{"compound": "trigonal ordered SnS0.5Se0.5Te", "space_group": "P3m1", "method": "HSE06+D3(BJ)", "calculated bandgap [eV]": 0.00}
{"compound": "ZrAgZn2", "space_group": "Fm-3m", "method": "HSEsol+SOC", "calculated bandgap [eV]": 0.00}
{"compound": "rhombohedral ordered MgSe0.5Te0.5", "space_group": "R-3m", "system": "biaxial ε_∥ = -2.4%, (0001) plane", "method": "HSE", "calculated bandgap [eV]": 0.94}
{"compound": "monoclinic ordered Zr2In0.5Ga0.5", "space_group": "C2/m", "method": "HSE12s+SOC", "calculated bandgap [eV]": 0.00}